1. RuNi₄Al₅ intermetallic [#83], neutral Ru_{Ni}, 30 atoms per supercell: AM05 density of states within about 0.4 eV of the Fermi level 0.439 states/eV per atom
2. TaMo₃ intermetallic [#123], Mo-site vanadium (site 1 of 4), 1 in every 24 substituted: HSE12s density of states within about 0.4 eV of the Fermi level 0.451 states/eV per atom
3. CoNi3Al4 [Pmmm], Au substituting for Ni (site 2 of 2), 1 in 12: HSE03 (remark: doubtful: the cells may be in different spin or electronic states, so their differences needn't come from the stated change) density of states within about 0.4 eV of the Fermi level 0.294 states/eV per atom, net spin moment of the cell 6.612 μB
4. Ti3IrRhIn3 [P3], Co substituting for Rh, 1 in 6: GGA-PBEsol density of states within about 0.4 eV of the Fermi level 0.616 states/eV per atom
5. ordered Zr₀.₅Ti₀.₅Pd₇ [#123], neutral V_{Pd} (site 3 of 5), 32 atoms per supercell: r2SCAN+SOC density of states within about 0.4 eV of the Fermi level 0.891 states/eV per atom
6. B1 YSe, As_{Se}, 1 in every 27 substituted: r²SCAN density of states within about 0.4 eV of the Fermi level 0.441 states/eV per atom
7. titanium platinum selenide (TiPt₃Se₈) [#10]: rev-vdW-DF2 density of states within about 0.4 eV of the Fermi level 0.349 states/eV per atom
8. ordered Sc₃Ga₀.₂₅Al₀.₇₅ [#123], neutral Scᵢ, 32 atoms per supercell: r²SCAN density of states within about 0.4 eV of the Fermi level 1.168 states/eV per atom
9. face-centered cubic Pd, Si_{Pd}, 1 in every 27 substituted: HSE density of states within about 0.4 eV of the Fermi level 1.149 states/eV per atom
10. HfZrTaTe₄Se₂ [#8]: LDA density of states within about 0.4 eV of the Fermi level 0.431 states/eV per atom
11. TaNb₁₄Mo intermetallic [#123]: HSE12 density of states within about 0.4 eV of the Fermi level 1.039 states/eV per atom
12. Ca₃Au₄ intermetallic [#148], Zn_{Au} (site 1 of 3), 1 in every 16 substituted: HSE density of states within about 0.4 eV of the Fermi level 0.367 states/eV per atom
13. Nb₄W₂Co₈CuAg [#69]: BEEF-vdW density of states within about 0.4 eV of the Fermi level 0.942 states/eV per atom
14. vanadium carbide (V₃C₂) [#63]: HSE density of states within about 0.4 eV of the Fermi level 0.333 states/eV per atom
15. Sc3In5 [Cmmm], neutral Sc-on-In antisite (site 3 of 3), 32-atom cell: r2SCAN+SOC density of states within about 0.4 eV of the Fermi level 0.630 states/eV per atom
16. Ti3Pd5 [P4/mmm]: mTASK density of states within about 0.4 eV of the Fermi level 0.599 states/eV per atom